{"compound": "α-trisodium hexafluoroaluminate", "method": "DFT-r2SCAN", "mean force-constant self-term for Na [N/m]": 61, "mean force-constant self-term for Al [N/m]": 408, "mean force-constant self-term for F [N/m]": 130}
{"compound": "CuS2 (copper disulphide)", "space_group": "Pnnm, #58", "method": "DFT-r2SCAN", "mean force-constant self-term for Cu [N/m]": 57, "mean force-constant self-term for S [N/m]": 150}
{"compound": "Y2Zr2O7 (yttrium zirconate)", "space_group": "C2/m, #12", "method": "DFT-r2SCAN", "mean force-constant self-term for Y [N/m]": 236, "mean force-constant self-term for Zr [N/m]": 468, "mean force-constant self-term for O [N/m]": 196}
{"compound": "KYP4O12 (potassium yttrium polyphosphate)", "space_group": "C2/c, #15", "method": "DFT-r2SCAN", "mean force-constant self-term for K [N/m]": 32, "mean force-constant self-term for Y [N/m]": 214, "mean force-constant self-term for P [N/m]": 1038, "mean force-constant self-term for O [N/m]": 390}
{"compound": "SrFe(PO4)F2", "space_group": "P2_1/c, #14", "method": "r2SCAN+U", "mean force-constant self-term for Sr [N/m]": 83, "mean force-constant self-term for Fe [N/m]": 300, "mean force-constant self-term for P [N/m]": 997, "mean force-constant self-term for O [N/m]": 334, "mean force-constant self-term for F [N/m]": 117}
{"compound": "CdAl4As4Se", "space_group": "R3m, #160", "method": "DFT-r2SCAN", "mean force-constant self-term for Cd [N/m]": 98, "mean force-constant self-term for Al [N/m]": 160, "mean force-constant self-term for As [N/m]": 169, "mean force-constant self-term for Se [N/m]": 133}
{"compound": "KLiO", "space_group": "Cmce", "method": "DFT-r2SCAN", "mean force-constant self-term for K [N/m]": 45, "mean force-constant self-term for Li [N/m]": 104, "mean force-constant self-term for O [N/m]": 109}
{"compound": "Ba2ZrTiN4", "space_group": "P4mm, #99", "method": "DFT-r2SCAN", "mean force-constant self-term for Ba [N/m]": 84, "mean force-constant self-term for Zr [N/m]": 388, "mean force-constant self-term for Ti [N/m]": 357, "mean force-constant self-term for N [N/m]": 180}
{"compound": "chalcopyrite copper indium disulfide", "space_group": "I-42d, #122", "method": "DFT-r2SCAN", "mean force-constant self-term for Cu [N/m]": 56, "mean force-constant self-term for In [N/m]": 153, "mean force-constant self-term for S [N/m]": 142}
{"compound": "AlSiSe", "space_group": "R-3m", "method": "r2SCAN+rVV10", "mean force-constant self-term for Al [N/m]": 158, "mean force-constant self-term for Si [N/m]": 220, "mean force-constant self-term for Se [N/m]": 129}
{"compound": "Ba4Al5", "space_group": "P63/mmc", "method": "DFT-r2SCAN", "mean force-constant self-term for Ba [N/m]": 47, "mean force-constant self-term for Al [N/m]": 69}
{"compound": "Cs3NbSe4", "space_group": "Pnma, #62", "method": "r2SCAN+rVV10", "mean force-constant self-term for Cs [N/m]": 28, "mean force-constant self-term for Nb [N/m]": 362, "mean force-constant self-term for Se [N/m]": 102}
{"compound": "α-NiMoO4", "space_group": "C2/m", "method": "r2SCAN+U", "mean force-constant self-term for Ni [N/m]": 197, "mean force-constant self-term for Mo [N/m]": 801, "mean force-constant self-term for O [N/m]": 263}
{"compound": "Ag2F5", "space_group": "P-1", "method": "DFT-r2SCAN", "mean force-constant self-term for Ag [N/m]": 325, "mean force-constant self-term for F [N/m]": 111}
{"compound": "SmRh4B4", "space_group": "P4_2/nmc, #137", "method": "DFT-r2SCAN", "mean force-constant self-term for Sm [N/m]": 130, "mean force-constant self-term for Rh [N/m]": 202, "mean force-constant self-term for B [N/m]": 139}
{"compound": "Ni2PdF6", "space_group": "P-31m", "method": "r2SCAN+U", "mean force-constant self-term for Ni [N/m]": 246, "mean force-constant self-term for Pd [N/m]": 207, "mean force-constant self-term for F [N/m]": 122}
{"compound": "CaPtO3", "space_group": "Pnma, #62", "method": "DFT-r2SCAN", "mean force-constant self-term for Ca [N/m]": 150, "mean force-constant self-term for Pt [N/m]": 556, "mean force-constant self-term for O [N/m]": 208}
{"compound": "AlMoO4", "space_group": "Cmmm, #65", "method": "r2SCAN+U", "mean force-constant self-term for Al [N/m]": 262, "mean force-constant self-term for Mo [N/m]": 482, "mean force-constant self-term for O [N/m]": 255}
{"compound": "stannite Cu2CdSiTe4", "method": "r2SCAN+rVV10", "mean force-constant self-term for Cu [N/m]": 70, "mean force-constant self-term for Cd [N/m]": 76, "mean force-constant self-term for Si [N/m]": 171, "mean force-constant self-term for Te [N/m]": 131}
{"compound": "NiGaAlO4", "space_group": "Imma, #74", "method": "r2SCAN+U", "mean force-constant self-term for Ni [N/m]": 276, "mean force-constant self-term for Ga [N/m]": 337, "mean force-constant self-term for Al [N/m]": 296, "mean force-constant self-term for O [N/m]": 261}
{"compound": "InSbSe3", "space_group": "Pnma, #62", "method": "r2SCAN+rVV10", "mean force-constant self-term for In [N/m]": 108, "mean force-constant self-term for Sb [N/m]": 99, "mean force-constant self-term for Se [N/m]": 96}
{"compound": "Mg30MnFeO32", "space_group": "Pmmm, #47", "method": "r2SCAN+U", "mean force-constant self-term for Mg [N/m]": 189, "mean force-constant self-term for Mn [N/m]": 191, "mean force-constant self-term for Fe [N/m]": 199, "mean force-constant self-term for O [N/m]": 196}
{"compound": "Hf6Al2N", "space_group": "Fm-3m, #225", "method": "DFT-r2SCAN", "mean force-constant self-term for Hf [N/m]": 156, "mean force-constant self-term for Al [N/m]": 97, "mean force-constant self-term for N [N/m]": 191}
{"compound": "Rb2MnSe2", "space_group": "Ibam", "method": "r2SCAN+rVV10", "mean force-constant self-term for Rb [N/m]": 30, "mean force-constant self-term for Mn [N/m]": 103, "mean force-constant self-term for Se [N/m]": 79}
{"compound": "ZnSc2O4", "space_group": "Fd-3m", "method": "DFT-r2SCAN", "mean force-constant self-term for Zn [N/m]": 125, "mean force-constant self-term for Sc [N/m]": 281, "mean force-constant self-term for O [N/m]": 189}
{"compound": "Ba3ZnON2", "space_group": "P4/mmm, #123", "method": "DFT-r2SCAN", "mean force-constant self-term for Ba [N/m]": 80, "mean force-constant self-term for Zn [N/m]": 226, "mean force-constant self-term for O [N/m]": 53, "mean force-constant self-term for N [N/m]": 132}
{"compound": "V4SiTe4", "space_group": "Pbam, #55", "method": "r2SCAN+rVV10", "mean force-constant self-term for V [N/m]": 193, "mean force-constant self-term for Si [N/m]": 320, "mean force-constant self-term for Te [N/m]": 104}
{"compound": "Ca2PtGaO6", "space_group": "P2_1/c, #14", "method": "DFT-r2SCAN", "mean force-constant self-term for Ca [N/m]": 125, "mean force-constant self-term for Pt [N/m]": 693, "mean force-constant self-term for Ga [N/m]": 209, "mean force-constant self-term for O [N/m]": 191}
{"compound": "NaSrRhH6", "space_group": "F-43m, #216", "method": "DFT-r2SCAN", "mean force-constant self-term for Na [N/m]": 29, "mean force-constant self-term for Sr [N/m]": 94, "mean force-constant self-term for Rh [N/m]": 488, "mean force-constant self-term for H [N/m]": 86}
{"compound": "NiPS4", "space_group": "P-1, #2", "method": "r2SCAN+rVV10", "mean force-constant self-term for Ni [N/m]": 230, "mean force-constant self-term for P [N/m]": 366, "mean force-constant self-term for S [N/m]": 166}
{"compound": "SrMoF6", "space_group": "P-1, #2", "method": "r2SCAN+U", "mean force-constant self-term for Sr [N/m]": 66, "mean force-constant self-term for Mo [N/m]": 601, "mean force-constant self-term for F [N/m]": 132}
{"compound": "Rb3K3HgF8", "space_group": "R-3m, #166", "method": "DFT-r2SCAN", "mean force-constant self-term for Rb [N/m]": 46, "mean force-constant self-term for K [N/m]": 46, "mean force-constant self-term for Hg [N/m]": 143, "mean force-constant self-term for F [N/m]": 47}